{"compound": "4H-silicon carbide", "space_group": "P63mc, no. 186", "system": "F_i–F_i complex, 4H polytype, charge -1, spin 1/2, about Cs symmetry, nucleus: C with 4 Si at 1.85 to 1.89 Å, 2.65 Å from the atom with the most spin, mean of 2 alike", "method": "DD-PBE0 on HSE06 geometries", "remark": "this charge is never the stable one", "isotropic ¹³C hyperfine coupling a [MHz]": 27.0, "axial ¹³C hyperfine coupling b (A∥ = a + 2b) [MHz]": 3.72, "net spin on the atom (in its Voronoi cell) [electrons]": 0.037}